Calculations on the (101) facet of orthorhombic SmGdCrNiSi4 (Pmmn) with DFT-r2SCAN yield a work function of 3.1 eV.
With r2SCAN+rVV10, we obtain for the (103) surface of CdSn2As2 (I41/amd) a work function of 4.4 eV.
With DFT-r2SCAN, we obtain for the (311) facet of orthorhombic Mn2Cu (Fddd) a work function of 4.2 eV.
With DFT-r2SCAN, we obtain for the (01-12) surface of TaMn2Fe6 (R-3) a work function of 4.2 eV.
With r2SCAN+rVV10, we obtain for the (0001) surface of CrSe2 (P-3m1) a work function of 6.1 eV.
Calculations on the (010) surface of MnFeCo (Cmcm) with DFT-r2SCAN yield a work function of 3.7 eV.
Calculations on the (112) facet of tetragonal Mn4Rh2IrPt (I4/mmm) with DFT-r2SCAN yield a work function of 4.3 eV.
With DFT-r2SCAN, we obtain for the (001) facet of tetragonal MnNi2 (I4/mmm) a work function of 4.6 eV.
With DFT-r2SCAN, we obtain for the (10-12) facet of hexagonal CoNiGe (P63/mmc) a work function of 4.7 eV.
With DFT-r2SCAN, we obtain for the (111) facet of CaF2-type cobalt disilicide (non-spin-polarized) a work function of 5.2 eV. Experimentally, CoSi2 (Fm-3m) has a work function of 4.55 eV (polycrystal).
With DFT-r2SCAN, we obtain for the (10-10) facet of hexagonal HfNbMn3Fe (P63mc) a work function of 4.0 eV.
With DFT-r2SCAN, we obtain for the (130) facet of orthorhombic Ti4ZnN2 (Cmcm) a work function of 3.8 eV.
Calculations on the (01-13) facet of trigonal Nb4Mn6NiBe (P-3m1) (non-spin-polarized) with DFT-PBEsol yield a work function of 4.4 eV.
With DFT-r2SCAN, we obtain for the (210) facet of full-Heusler Co2MnGe a work function of 4.2 eV.
With DFT-r2SCAN, we obtain for the (10-12) surface of TcRu3 (P63/mmc) a work function of 4.4 eV.
With DFT-r2SCAN, we obtain for the (101) facet of orthorhombic Nb4WMo2Bi (Pmmm) a work function of 3.9 eV.